AlPt2Mg in I4/mmm, (100) surface plane, 10.2 Å film | vdW-DF3-opt2 (remark: doubtful: it includes the strain energy of another functional's geometry) | specific surface energy: 1.58 J m-2
MoNb7 in I4/mmm, (100) surface plane, 11.5 Å film | MACE-MPA-0 (machine-learned potential) | specific surface energy: 2.16 J m-2